| formula | space group | case | theory | remark | result |
|---|---|---|---|---|---|
| cubic YPdNiIn | No. 216 | - | N12 | - | average DOS within approximately ±0.2 eV of the Fermi level 0.608 states/eV per atom; average Fermi velocity 5.486 10⁵ m/s |
| ScRh4Ga3 | R-3m | neutral Sc vacancy, 32-atom cell | r²SCAN | - | average DOS within approximately ±0.4 eV of the Fermi level 0.213 states/eV per atom |
| trigonal Mg3Pb3P2TeO14 | No. 150 | N atom occupying an O lattice site (site 3 of 3), 1 of 28 replaced | SevenNet-0 (machine-learned potential) | - | ΔE_sub 4.44 eV |
| orthorhombic MgInBr3 | No. 62 | - | AM05 | - | theoretical maximum bandgap in the neighbourhood of the Fermi energy 2.017 eV; theoretical occupied-unoccupied gap 2.017 eV |
| orthorhombic BaSn2Te3 | No. 26 | neutral Te self-interstitial, calculated in a cell of 24 atoms | DD-PBE0 | - | theoretical maximum bandgap in the neighbourhood of the Fermi energy 0.751 eV; theoretical occupied-unoccupied gap 0.751 eV |
| orthorhombic Pd2B | No. 58 | (1 1 0) face, film 10.4 angstroms in thickness | vdW-DF | doubtful: it includes the strain energy of another functional's geometry | E_surf 1.23 J/m2 |
| monoclinic ScZrFeSiGe | No. 8 | - | LDA | - | average DOS within approximately ±0.4 eV of the Fermi level 0.724 states/eV per atom |
| TiPt4S4Se6 | P3m1 | - | r2SCAN+D3(BJ) | - | lattice parameter along the a axis 3.626 Å; cell length c 26.91 Å |
| tetragonal Ti2ZnAl | No. 123 | (1 1 0) face, film 5.9 angstroms in thickness | PBEsol | - | average DOS within approximately ±0.2 eV of the Fermi level 1.350 states/eV per atom |
| trigonal TiMo3Ga2C2 | No. 156 | Mn atom occupying a Mo lattice site (site 2 of 3), 1 of 12 replaced | HSE06 | - | average DOS within approximately ±0.4 eV of the Fermi level 0.314 states/eV per atom; spin polarization near the Fermi level -10.27 %; total spin moment ms of the cell 3.505 Bohr magnetons; largest local spin magnetic moment μ_spin 3.653 Bohr magnetons |
| tetragonal IrCo2Pt | No. 129 | (1 0 0) face, film 3.7 angstroms in thickness | PBEsol | - | total magnetic moment per atom 1.13 μ_B/atom |
| TaRhCo4 | F-43m | Sc substituting for Ta, 1 in 4 | HSE06 | doubtful: the cells may be in different spin or electronic states, so their differences needn't come from the stated change | average DOS within approximately ±0.4 eV of the Fermi level 0.320 states/eV per atom; spin polarization near the Fermi level -24.09 %; total spin moment ms of the cell 33.84 Bohr magnetons; largest local spin magnetic moment μ_spin 2.195 Bohr magnetons |
| Ga2NAs | Pm | neutral Ga vacancy (site 3 of 6), 24-atom cell, from the pure elements | HSE06 | doubtful: it includes the strain energy of another functional's geometry | formation enthalpy 2.27 eV |
| tetragonal MnPd8 | No. 139 | (1 0 0) face, film 8.2 angstroms in thickness | HSE06 | doubtful: it includes the strain energy of another functional's geometry | E_surf 1.59 J/m2 |
| D022 VAl3 | I4/mmm | - | PBEsol+DMFT | - | largest persistent d-electron local moment in the paramagnet 0.164 Bohr magnetons; maximum equal-time d-shell moment 1.846 Bohr magnetons |
| tetragonal WMoCr | No. 129 | (1 0 0) face, film 7.6 angstroms in thickness | PBEsol | - | electron work function 4.14 eV |
| hexagonal SrPtGa | No. 187 | (11-20) face, film 10.8 angstroms in thickness | MGGAC | doubtful | average DOS within approximately ±0.2 eV of the Fermi level 0.476 states/eV per atom |
| Mo3IrPt2 | P2/m | (100) surface, 14.6 Å film | r2SCAN+D3(BJ) | - | electron work function 5.09 eV |
| cubic ScPdZn4 | No. 216 | neutral Zn vacancy defect, calculated in a cell of 24 atoms | r²SCAN | doubtful | average DOS within approximately ±0.4 eV of the Fermi level 0.551 states/eV per atom |
| rhombohedral In3GaTeSe3 | No. 160 | Si atom occupying a Ga lattice site, 1 of 4 replaced | r2SCAN+D3(BJ) | doubtful | theoretical maximum bandgap in the neighbourhood of the Fermi energy 0.227 eV |
| tetragonal UBiTe | No. 129 | (1 0 1) face, film 7.8 angstroms in thickness | PBEsol | - | theoretical bandgap energy 0.00 eV |
| monoclinic AgTeI | No. 12 | (0 1 0) face, film 6.3 angstroms in thickness | r²SCAN | doubtful: it includes the strain energy of another functional's geometry | E_surf 0.36 J/m2 |
| Ag8Sn | I4/mmm | - | SCAN | doubtful | average DOS within approximately ±0.4 eV of the Fermi level 0.251 states/eV per atom |
| A15 V3Au | Pm-3n | Fe substituting for Au, 1 in 8 | PBEsol | - | ΔE_sub -0.62 eV |